Compound, Symmetry, Case, Method, Remark, Result, lab value
LiCl (lithium chloride), -, "(110) surface slab, with a thickness of about 7 Å", PBE, -, ionization potential 6.85 eV, -
HfO6Ta2, "P-3m1, No. 164", "(10-10)-oriented surface, t_film = 12.6 Å", PBE, -, calculated band gap 0.00 eV, -
Al2LuO6Y, "Imm2, No. 44", "point defect Hf_{Lu}, 1 of 4 replaced", PBE, -, lattice constant a 5.262 Å; lattice constant b 7.443 Å; lattice constant c 5.257 Å; mean distance from the doped site to its 5 nearest neighbours 2.195 Å; change in volume per atom -0.233 %, -
B19 IrMo, -, "(100)-oriented surface, t_film = 11.1 Å", PBEsol, -, work function 5.00 eV, -
ReSi4V, "C2/m, No. 12", "(100)-oriented surface, t_film = 3.9 Å", PBEsol, -, work function 4.55 eV, -
orthorhombic barium chloride, -, "(010)-oriented surface, t_film = 7.0 Å", r2SCAN, -, electron affinity 1.44 eV, -
WHfTiVO8, P2, -, TPSS, -, magnetic moment 0.24 μB/atom, -
Cd2Sn3O8, C2/m, "neutral Cd-on-Sn antisite (site 2 of 2), 26-atom cell, from the pure elements", LDA, doubtful: it includes the strain energy of another functional's geometry, formation energy 4.87 eV, -
ZrSi2 (zirconium disilicide), "Cmcm, No. 63", "(001)-oriented surface, t_film = 9.2 Å", PBE, -, work function 4.30 eV, ZrSi2 (Cmcm): work function 3.95 eV
MgS5Zn4, "R3m, No. 160", "(11-20)-oriented surface, t_film = 7.8 Å", r²SCAN+rVV10, -, electron affinity 3.20 eV, -
SnPb2CGe2, C2, -, PBEsol, -, density of states within about 0.4 eV of the Fermi level 0.251 states/eV per atom; energy of mixing from Sn3CGe2 and Pb3CGe2 in the I-4m2 structure -2.411 meV/atom, -
Zr2Si (dizirconium silicide), "I4/mcm, No. 140", "point defect Ga_{Si}, 1 of 8 replaced", PBEsol, -, density of states within about 0.4 eV of the Fermi level 0.619 states/eV per atom, -